* reduced-density amorphous InGaZnO4 (ρ = 5.24 g cm⁻³), In atom (bonded to 5 O; 2.62 Å from the defect) at an O vacancy holding two H (charge 0; as two H on metals; the missing O was bonded to 2 Ga and 1 Zn; nearest metals Ga at 1.9 Å, Zn at 2.1 Å, Ga at 2.2 Å, In at 3.4 Å and Ga at 3.7 Å): LAK on r2SCAN geometries (remark: such values missed their lab check, which had only other elements; a learned potential made the glass) quadrupole coupling C_Q of ¹¹⁵In -201 MHz